formula	space group	system	theory	result	experiment
SrCaThTe4	P2/m	-	r2SCAN+rVV10	calculated density 5.35 g/cm3; atomisation energy per atom 4.63 eV per atom	-
tetragonal GeSi3	P-4m2	-	DFT (r2SCAN)	calculated density 3.14 g/cm3; energy relative to competing phases 8 meV atom⁻¹; atomisation energy per atom 4.46 eV per atom	-
Zr2W3B3	Cmcm	-	DFT (r2SCAN)	calculated density 12.12 g/cm3; energy relative to competing phases 157 meV atom⁻¹; atomisation energy per atom 7.20 eV per atom; DOS(E_F) 0.26 per eV per atom	-
monoclinic zinc nickel sulfide Zn3NiS5	P21	-	r2SCAN+rVV10	calculated density 4.26 g/cm3; energy relative to competing phases 108 meV atom⁻¹; atomisation energy per atom 3.51 eV per atom	-
orthorhombic zinc beryllium sulfide ZnBeS2	Pmn21	-	r2SCAN+rVV10	calculated density 3.44 g/cm3; atomisation energy per atom 4.01 eV per atom	-
NbFe6Al5	P2/m	-	DFT (r2SCAN)	calculated density 6.08 g/cm3; energy relative to competing phases 100 meV atom⁻¹; atomisation energy per atom 4.55 eV per atom; DOS(E_F) 0.41 per eV per atom	-
cubic copper iron oxide Cu3Fe2O6	Im-3m	-	r2SCAN+U	calculated density 4.85 g/cm3; energy relative to competing phases 115 meV atom⁻¹	-
Si3ON3Cl	Pca21	no spin	r2SCAN+rVV10	calculated density 2.66 g/cm3; atomisation energy per atom 5.83 eV per atom	-
LaFe5P3	P4mm	-	DFT (r2SCAN)	calculated density 6.64 g/cm3; energy relative to competing phases 119 meV atom⁻¹; atomisation energy per atom 4.67 eV per atom; DOS(E_F) 0.56 per eV per atom	-
tetragonal calcium aluminum hafnium oxide CaAl2HfO6	P4/mmm	-	DFT (r2SCAN)	calculated density 5.07 g/cm3; energy relative to competing phases 293 meV atom⁻¹; atomisation energy per atom 6.46 eV per atom	-
orthorhombic strontium cobalt oxide SrCoO2	Pmn21	-	DFT (r2SCAN)	calculated density 5.30 g/cm3; atomisation energy per atom 5.07 eV per atom	-
orthorhombic titanium manganese germanide Ti6MnGe	Pmma	-	DFT (r2SCAN)	calculated density 5.23 g/cm3; energy relative to competing phases 48 meV atom⁻¹; atomisation energy per atom 4.64 eV per atom; DOS(E_F) 0.75 per eV per atom	-
AcBiOF4	P3m1	-	DFT (r2SCAN)	calculated density 7.71 g/cm3; energy relative to competing phases 170 meV atom⁻¹; atomisation energy per atom 5.02 eV per atom	-
Cu3MoO3	Pmma	-	DFT (r2SCAN)	calculated density 6.21 g/cm3; energy relative to competing phases 49 meV atom⁻¹; atomisation energy per atom 4.83 eV per atom; DOS(E_F) 0.19 per eV per atom	-
tetragonal barium titanium antimonide BaTi2Sb2	I4/mmm	-	DFT (r2SCAN)	calculated density 5.61 g/cm3; energy relative to competing phases 52 meV atom⁻¹; atomisation energy per atom 4.09 eV per atom; DOS(E_F) 0.43 per eV per atom	-
cubic chromium zinc nitride Cr3Zn2N	P4132	-	DFT (r2SCAN)	calculated density 6.91 g/cm3; energy relative to competing phases 75 meV atom⁻¹; atomisation energy per atom 3.30 eV per atom; DOS(E_F) 0.28 per eV per atom	-
tetragonal La3Zr5Ta2 intermetallic	P4/mmm	-	DFT (r2SCAN)	calculated density 7.97 g/cm3; energy relative to competing phases 157 meV atom⁻¹; atomisation energy per atom 5.46 eV per atom; DOS(E_F) 1.41 per eV per atom	-
trigonal gold indium molybdenum sulfide AuInMoS4	P-3	-	r2SCAN+rVV10	calculated density 5.18 g/cm3; energy relative to competing phases 95 meV atom⁻¹; atomisation energy per atom 4.16 eV per atom	-
ZnAl2TaS6	I41md	-	r2SCAN+rVV10	calculated density 4.34 g/cm3; energy relative to competing phases 84 meV atom⁻¹; atomisation energy per atom 4.73 eV per atom	-
Ni2CuC2	P-3m1	-	DFT (r2SCAN)	calculated density 7.24 g/cm3; energy relative to competing phases 704 meV atom⁻¹; atomisation energy per atom 4.98 eV per atom; DOS(E_F) 0.55 per eV per atom	-
orthorhombic tantalum palladium selenide TaPd2Se4	Pnma	-	r2SCAN+rVV10	calculated density 7.87 g/cm3; DOS(E_F) 0.04 per eV per atom	-
rhombohedral ScTh2PN2S	R3m	-	DFT (r2SCAN)	calculated density 7.28 g/cm3; energy relative to competing phases 62 meV atom⁻¹; atomisation energy per atom 6.59 eV per atom	-
Re2C	P63/mmc	-	DFT (r2SCAN)	calculated density 18.48 g/cm3; atomisation energy per atom 7.65 eV per atom; DOS(E_F) 0.239 per eV per atom	-
TaCo6Ga	Fm-3m	-	DFT (r2SCAN)	calculated density 10.55 g/cm3; energy relative to competing phases 220 meV atom⁻¹; atomisation energy per atom 4.86 eV per atom; DOS(E_F) 0.64 per eV per atom	-
triclinic Cu2P2O7	P-1	-	r2SCAN+rVV10	calculated density 4.07 g/cm3; atomisation energy per atom 5.03 eV per atom	Cu2P2O7 (C2/c): density = 4.15 g/cm³
triclinic gold hafnium titanium oxide AuHfTiO5	P-1	-	r2SCAN+U	calculated density 8.49 g/cm3; energy relative to competing phases 94 meV atom⁻¹	-
monoclinic AgGeSb2	Pm	-	r2SCAN+rVV10	calculated density 6.86 g/cm3; energy relative to competing phases 57 meV atom⁻¹; atomisation energy per atom 3.15 eV per atom; DOS(E_F) 0.16 per eV per atom	-
monoclinic calcium yttrium titanium oxide CaY2Ti2O7	Cm	-	r2SCAN+U	calculated density 4.73 g/cm3; energy relative to competing phases 49 meV atom⁻¹	-
orthorhombic lithium gadolinium hafnium oxide LiGdHfO4	Pnma	-	r2SCAN+rVV10	calculated density 8.08 g/cm3; energy relative to competing phases -1 meV atom⁻¹; atomisation energy per atom 6.93 eV per atom	-
rhombohedral zinc indium tin oxide ZnIn2SnO6	R3	-	r2SCAN+rVV10	calculated density 7.11 g/cm3; energy relative to competing phases 32 meV atom⁻¹; atomisation energy per atom 4.59 eV per atom	-
YScO2(O2)	P-1	-	DFT (r2SCAN)	calculated density 4.67 g/cm3; energy relative to competing phases 76 meV atom⁻¹; atomisation energy per atom 6.40 eV per atom	-
monoclinic copper manganese oxide Cu5MnO4	C2/m	-	r2SCAN+U	calculated density 6.50 g/cm3; energy relative to competing phases 44 meV atom⁻¹; DOS(E_F) 0.07 per eV per atom	-